DFT results

Formula; Case; Functional; Remark; Specific resistance added to the clean boundary's [fΩ m²]; Specific resistance [fΩ m²]; Mean electron reflection probability [%]; Landauer conductance per area [×10¹⁵ S/m²]
Cu substituting for Ru at the Σ5 (210)[001] symmetric tilt grain boundary in CsCl-type RuAl; 2.51 solute atoms per nm²; PBEsol + Landauer transport; "the same calculation in r2SCAN missed its lab check on pure metals' clean boundaries; the solute hardly binds there; the solute's site lies off the boundary plane; may not be converged"; 0.070; 1.77; 70.3; 0.3982
Mn in the Σ = 5 (310) symmetric tilt boundary of fcc Ir, tilt axis [001]; substitutional at Ir site, 4.28 solute atoms/nm²; PBEsol + Landauer transport; "the same calculation in r2SCAN missed its lab check on pure metals' clean boundaries; the solute changed the boundary's structure; what a magnetic solute adds depends strongly on the functional; may not be converged"; -0.020; 0.764; 61.1; 0.7999